Computed values

Crystal & System & Theory & Remark & Result \\
\hline
structural model 2 of the Si(001)/SiO$_2$ interface & Si dangling bond (backed by three Si, a model of the Pb1 centre) near the interface, 1.1 Å into the Si from interface 2, total charge 0, reaction: Si• + H2O → Si-OH + H & HSE & one path at one site in one model; the released atom ends up bonded, not free; not checked against measurements & forward barrier 0.89 eV; reverse barrier 0.72 eV; reaction energy (final less initial state) 0.17 eV \\
SiO2 on Si0.75Ge0.25(001) strained to Si & Si dangling bond (backed by two Si and one Ge, a model of the Pb1 centre) near the interface, 1.0 Å into the Si0.75Ge0.25 from interface 1, total charge 0, reaction: Si• + NH3 → Si-NH2 + H & RPBE & one path at one site in one model; the bonds that change differ from those named; the released atom ends up bonded, not free; not checked against measurements & forward barrier 1.61 eV \\